{"compound": "tetragonal HgBeS2", "space_group": "I-42d", "method": "HSE06+D3", "calculated bandgap [eV]": 2.6}
{"compound": "monoclinic Ta2CoSi2", "space_group": "C2/m", "method": "r2SCAN+rVV10", "ħω_p,a [eV]": 1.88, "plasma frequency for light polarized along b [eV]": 1.86, "ωp,c [eV]": 2.26, "free-carrier plasma frequency along the direction where it is highest [eV]": 2.30}
{"compound": "trigonal SrAs2O6", "space_group": "P-31m", "method": "Boltzmann equation in r2SCAN", "off-diagonal share of the lattice thermal conductivity at room temperature from r2SCAN Boltzmann transport [%]": 2.00, "r2SCAN anisotropy ratio (max/min) of the lattice thermal conductivity κL at room temperature": 2.41, "lowest directional κL at room temperature (r2SCAN) [W m⁻¹ K⁻¹]": 6.77, "mean relative phonon linewidth at room temperature (r2SCAN) [%]": 1.0, "directionally averaged lattice thermal conductivity κL at room temperature from the r2SCAN phonon BTE [W m⁻¹ K⁻¹]": 13.12}
{"compound": "tetragonal Ag2ZnSnTe4", "space_group": "I-4", "method": "DFT (r2SCAN)", "mass density [g/cm³]": 5.87, "E_hull (compound itself excluded from the hull) [meV/atom]": -11, "atomization energy per atom [eV atom⁻¹]": 2.71}